compound & symmetry & system & method & remark & theoretical lowest direct band-gap energy E$_{dir}$ [eV] \\
\hline
ScLiSe2 & R3m & - & HSE06 & - & 2.957 \\
K2NiF4-type Rb$_2$MgF$_4$ & - & uniaxially strained by +2% along [100] & DD-PBE0 & doubtful: the differences between the cells may be largely numerical noise or rounding & 12.07 \\
Sb$_4$S$_5$ & P2$_1$ & P = 2 GPa & r2SCAN+D3(BJ) & - & 1.477 \\
RbCdAsBr3Cl3 & P1 & on the lattice of RbCdSbBr3Cl3 & PBEsol & - & 3.251 \\